Calculated properties

VMnFe4 (P-6m2) was studied in rev-vdW-DF2 (remark: doubtful), where its magnetization M equals 1.0 μB/atom.